Computed values

Calculations on Li2SrCa3Mg4Al2N8 (space group C2/m, #12) with DFT (r2SCAN) yield a theoretical density of 3.21 g/cm3 and a crystal binding energy relative to isolated atoms of 4.22 eV per atom.
Calculations on Ru2AlSi2 (space group I4/mmm) with DFT (r2SCAN) yield a theoretical density of 7.25 g/cm3, a crystal binding energy relative to isolated atoms of 5.76 eV per atom and a D(E_F) of 0.228 per eV per atom.
With DFT-PBEsol, we obtain for Tl2Mg2S3 (space group R-3m) a ΔH_f of -0.95 eV per atom.
Calculations on the (110) face of Ti3V2Re4Pd intermetallic (space group P4/mmm, #123) with DFT (r2SCAN) yield a surface formation energy of 2.96 J/m^2.
Calculations on Na4LiCu5O6F2 (space group P21/m, #11) with r2SCAN+U yield a K_0 of 54 GPa.
With DFT (r2SCAN), we obtain for a Ca7Zn16GeSb16(100) slab (space group C2/m, #12) a surface formation energy of 0.33 J/m^2.
With G0W0 from r2SCAN, we obtain for M′-type neodymium tantalate (remark: 4f levels left out) a smallest vertical gap minus band gap by single-shot GW on r2SCAN orbitals of 0.38 eV.
With DFT (r2SCAN), we obtain for the (11-20) face of Zn7Ga2 intermetallic (space group P-31m, #162) a surface formation energy of 0.47 J/m^2.